When rock-salt lead telluride (space group Fm3̄m) is calculated with PBEsol, the bulk elastic modulus is 45 GPa. When it is measured, the bulk modulus is 39.8 GPa.